Simulation summary

Cd2Al2S2Se3 (P-3m1) by LDA → bulk modulus 43 GPa
Zr3ScAu4 (I4mm) by r2SCAN (remark: without LO-TO splitting) → highest phonon wavenumber at q = 0 (without LO–TO splitting) 234 cm⁻¹
Hg4Sn3PbS4 (P3m1) by PBEsol → enthalpy of formation -0.24 eV per atom
Cs2Pb2I2Cl3Br (No. 38) by HSE06 (remark: without LO-TO splitting) → highest phonon wavenumber at q = 0 (without LO–TO splitting) 213 cm⁻¹
Sc2AlN3 (No. 12), under +1.5% shear between [010] and [100] by HSE06 → calculated energy band gap 1.39 eV
La2Rh2Ag (No. 10), (001) plane strained biaxially by -2.4% by HSE12s → V/N 23.1 Å^3/atom
MgSc2Rh (No. 99), P = 6 GPa by HISS → V/N 18.5 Å^3/atom
Sn3Ge2SiN8 (No. 160), P = 3 GPa by HSE12 → calculated energy band gap 2.45 eV
In3AlAs2Bi2 (P3m1) by HSE06 → bulk modulus 47 GPa
TiNbMoCu5 (P4/mmm) by LDA → N(E) within ~0.2 eV of EF 0.874 states/eV per atom
Ti3MoRu2 (No. 65) by PBEsol → N(E) within ~0.2 eV of EF 0.749 states/eV per atom, polycrystalline shear modulus in the Voigt-Reuss-Hill approximation 89.50 GPa, E_VRH 236.0 GPa, Poisson's ratio (Voigt–Reuss–Hill average) 0.319, polycrystalline longitudinal sound velocity 6.309 km/s, transverse acoustic velocity vT in polycrystalline form 3.256 km/s
ordered In0.5Ga0.5Se (No. 15) by MACE-MPA-0 (machine-learned potential) → polycrystalline shear modulus in the Voigt-Reuss-Hill approximation 9.63 GPa, E_VRH 24.38 GPa, Poisson's ratio (Voigt–Reuss–Hill average) 0.266, polycrystalline longitudinal sound velocity 2.451 km/s, transverse acoustic velocity vT in polycrystalline form 1.384 km/s, Debye temperature ΘD from the average sound velocity 150.4 K
Ge3Si11 (R3m) by PBEsol → elastic tensor component C13 40.24 GPa, elastic tensor component C33 184.0 GPa, elastic tensor component C44 53.94 GPa, Poisson's ratio (Voigt–Reuss–Hill average) 0.225, theoretical Vickers hardness (Hv, empirical model) 9.017 GPa, polycrystalline longitudinal sound velocity 7.435 km/s
NaS (No. 160) by G0W0+BSE → binding energy E_bind of the lowest momentum-direct exciton 0.789 eV, excitation energy of the lowest-lying bright excitonic state 2.803 eV, 589 nm refractive index with excitonic contributions included 1.967
BaAuSn2Ge (No. 107) by HISS → V/N 26.1 Å^3/atom
1T-SnSe2, ε_[11-20] = +3%, uniaxial by HSE06+D3(BJ) → calculated energy band gap 0.91 eV [observed: unstrained SnSe2 (CdI2 type (C6), P-3m1): band gap 1.0 eV (indirect)]